[r²SCAN+U] GaCuKF₆ (Pnma): magnetization M = 0.00 μ_B/atom
[r²SCAN+rVV10] ZrSm₂Cs₂S₆ (C2/m): ΔHf = -2.07 eV per atom